Q: What does HSEsol give for FeRuPt4 [Cmmm]?
A: The net spin moment is 0.85 μ_B/atom.